Computed values

orthorhombic CuK2S2Se2V (Fdd2) by DFT (r2SCAN) → formation enthalpy -1.11 eV/atom